Task: estimate the MACE-MPA-0 (machine-learned potential) result for the (110) Ca$_3$CuN$_2$O surface (No. 123) (7.4 Å film).
Answer: surface energy γ 0.61 J/m²

Q: What does HSE06+D3(BJ) give for the $\mathrm{Vac_{S}}^{0}$ defect (site 3 of 3) in TiSn$_3$S$_6$Se$_2$ (No. 164) (36-atom cell)?
A: The theoretical occupied-unoccupied gap is 0.274 eV, the cell spin magnetic moment is 2 μ_B and the maximum site-projected spin moment is 0.608 μ_B.

Task: estimate the vdW-DF-C09 result for the (100) surface of Ir3Co (Imm2) (6.7 Å film).
Answer: near-Fermi-level density of states (DOS, window half-width ≈ 0.2 eV) 1.634 states/eV per atom, spin polarization P close to the Fermi level -10.70 % and maximum site-projected spin moment 1.661 μ_B

Q: What does AM05 give for the Mo-Ag compound Mo$_6$Ag (No. 69)?
A: The near-Fermi-level density of states (DOS, window half-width ≈ 0.2 eV) is 0.617 states/eV per atom.

Q: What does PBEsol+SOC give for the (111) L12 VCo$_3$ surface (4.0 Å film) (remark: doubtful)?
A: The surface energy γ is 2.81 J/m².

Task: estimate the DFT-HSE06 result for a sheet of Hf2SnSe6.
Answer: CBM depth below vacuum 5.51 eV

Task: estimate the WC result for the lanthanum yttrium molybdenum nitride LaYMo$_2$N$_6$ (No. 6) (remark: doubtful: it includes the strain energy of another functional's geometry).
Answer: ΔE$_{mix}$ vs. P21/m YMoN$_3$ and P21/m LaMoN$_3$ 17.25 meV/atom

Q: What does DFT-PBEsol give for the $\mathrm{As_{Te}}$ defect (next to 4 Pb and 2 Sn) in Pb$_3$SnSe$_2$Te$_2$ (No. 1) (1 in 8)?
A: The substitution energy is 0.91 eV.

Task: estimate the HSE12 result for the Ir-Rh compound Ir$_4$Rh$_5$ (No. 139).
Answer: near-Fermi-level density of states (DOS, window half-width ≈ 0.4 eV) 0.745 states/eV per atom

Task: estimate the DFT-r2SCAN result for a (10$\bar{1}$1) slab of Ta-Cr compound Ta$_7$Cr$_6$ (No. 166) (4.2 Å film).
Answer: surface energy γ 3.33 J/m²

Task: estimate the DFT (LDA) result for Ru substituting for Mo (site 2 of 2) in β′-MoO3 (P21/c) (1 in 8) (remark: doubtful: the moment doesn't fit the electron count, so bands are partly filled on this k-mesh).
Answer: cell spin magnetic moment 1.627 μ_B and maximum site-projected spin moment 0.755 μ_B

Q: What does PET-OMat-S (machine-learned potential) give for the titanium vanadium oxide Ti$_3$VO$_8$ (No. 71)?
A: The volume is 10.6 Å³ per atom.

Q: What does mBEEF give for the (001) surface of Pt8In (I4/mmm) (7.9 Å film)?
A: The theoretical E$_{gap}$ is 0.00 eV.

Q: What does DFT-r2SCAN give for a (10$\bar{1}$0) slab of Pd-Ag-Sn compound Pd$_2$AgSn$_2$ (No. 164) (3.9 Å film)?
A: The surface energy γ is 1.20 J/m².

Task: estimate the PBEsol+DMFT result for the $\mathrm{Br_{O}}$ defect (4-fold site) in α-Zn$_3$V$_2$O$_8$ (1 in 16).
Answer: largest screened d-shell local moment in the paramagnetic phase 0.995 μ_B and max. instantaneous d moment 1.637 μ_B

Q: What does DFT-PBEsol give for the (010) surface of Tl2PdHgCl6 (C2/m) (10.2 Å film)?
A: The CBM depth below vacuum is 4.90 eV.

Q: What does DFT-PBEsol give for a neutral Ag-on-Pd antisite (next to 6 Ag and 6 Pd) in Pd5Ag4 (I4/mmm) (27-atom cell)?
A: The near-Fermi-level density of states (DOS, window half-width ≈ 0.4 eV) is 0.660 states/eV per atom.

Q: What does DFT-HSE06 give for a (010) slab of Sc-Pt-Sn compound Sc$_2$PtSn (No. 11) (4.4 Å film)?
A: The CBM depth below vacuum is 3.68 eV.

Task: estimate the DFT-HSE06 result for the (001) scheelite LiYF$_4$ surface (13.3 Å film).
Answer: average nearest-neighbor distance ⟨d$_{NN}$⟩ 1.961 Å, vertical distance between the film's topmost and bottommost nuclei 12.58 Å and shortest interatomic contact 1.891 Å

Task: estimate the DFT-PBEsol result for the $\mathrm{Vac_{Ti}}^{0}$ defect in Dy-Ti-Ga compound DyTi$_2$Ga$_4$ (No. 139) (28-atom cell, from the pure elements).
Answer: energy of formation 2.12 eV

Task: estimate the DFT-HSE06 result for La$_2$Al$_2$SiGeO$_{10}$ (No. 5).
Answer: theoretical E$_{gap}$ 6.02 eV

Task: estimate the MACE-MPA-0 (machine-learned potential) result for a (110) slab of Mg-Sc-Al compound Mg$_4$Sc$_5$Al (No. 123) (5.0 Å film).
Answer: surface energy γ 0.96 J/m²

Q: What does DFT-r2SCAN give for the (11-20) surface of Ti2Cr2C3N (R-3m) (4.4 Å film)?
A: The surface energy γ is 3.02 J/m².

Q: What does DFT-r2SCAN give for a (11$\bar{2}$0) slab of La-Rh-Co-Ga compound LaRh$_2$CoGa$_4$ (No. 166) (4.2 Å film)?
A: The near-Fermi-level density of states (DOS, window half-width ≈ 0.2 eV) is 0.617 states/eV per atom.

Q: What does DFT-r2SCAN give for BaMgS$_2$O$_8$ (No. 148)?
A: The bulk modulus K is 60 GPa.

Q: What does DFT-PBEsol give for the (100) face of tetragonal TbAg2Si2 (I4/mmm, no. 139) (film thickness 4.1 Å)?
A: The theoretical E$_{gap}$ is 0.00 eV.

Task: estimate the HISS result for a thin (100)-oriented layer of nickel sulfide NiS$_2$ (about 9 Å thick, with Se for the outermost S).
Answer: electron work function 5.23 eV

Task: estimate the r2SCAN+D3(BJ) result for the $\mathrm{Sr_{In}}$ defect in indium antimonide InSb (1 in 16) (remark: doubtful).
Answer: cell spin magnetic moment 0.000 μ_B and maximum site-projected spin moment 0.000 μ_B

Q: What does DFT-PBEsol give for MgZn5Ge3O12 (P1) (remark: doubtful)?
A: The harmonic mean of the directional hole effective masses is 4.041 mₑ.

Q: What does optB88-vdW give for a (100) film of Rb3NiO2 (about 9 Å thick)?
A: The near-Fermi-level density of states (DOS, window half-width ≈ 0.2 eV) is 0.925 states/eV per atom, the spin polarization P close to the Fermi level is -90.78 % and the maximum site-projected spin moment is 0.802 μ_B.

Task: estimate the DFT-r2SCAN result for Ag substituting for Ge in pyrite-type GeN2 (Pa-3) (1 in 16).
Answer: lattice parameter along the a axis 4.708 Å, doped-site bond distance d$_{avg}$, averaged over the 6 nearest neighbours 2.128 Å and ΔV/V (per-atom volumes) 1.630 %

Q: What does DFT (LDA) give for a (11$\bar{2}$0) slab of Sc-Zr compound Sc$_3$Zr (No. 187) (6.5 Å film)?
A: The near-Fermi-level density of states (DOS, window half-width ≈ 0.2 eV) is 1.842 states/eV per atom.